First-principles data

With MEAM (force field), we obtain for MnFe3 (space group C2/m) an atomic volume of 11.9 Å³/atom.
Calculations on CuAu-ordered AlGaN2 (space group P-4m2) (-1% biaxial strain in the (001) plane) with HSE06@PBE yield a calculated minimum direct band gap of 4.230 eV.
Calculations on NbTaN$_2$ (space group Imm2, no. 44) (+2.4% (001) biaxial strain) with DFT-PBEsol yield an atomic volume of 11.0 Å³/atom.
With DFT-PBEsol, we obtain for InGa3Al2N6 (space group P3m1) an atomic volume of 11.7 Å³/atom.
With DFT-PBEsol, we obtain for NiAs-type MgTe (space group P63/mmc) a total (electronic + ionic) dielectric constant of 18.9. When MgTe (β, wurtzite, P63mc) is measured, the static permittivity is 6.1.
With DFT-PBEsol, we obtain for InAl3PAs3 (space group Pm) a formation enthalpy of -0.38 eV/atom.
Calculations on HfCdZnGeO$_6$ (space group R3, no. 146) (+2.25% (0001) biaxial strain) with DFT-HSE06 yield a calculated minimum direct band gap of 3.780 eV.
With DFT-r2SCAN, we obtain for Cd4SeTe3 (space group Cm) (+1.2% biaxial strain in the (100) plane) a unit cell dimension a of 16.81 Å, a unit cell dimension b of 4.620 Å, a lattice parameter c of 7.983 Å, a volumetric mass density of 5.546 g/cm³, a ⟨d$_{NN}$⟩ of 2.765 Å and a min. Te–1NN distance of 2.820 Å.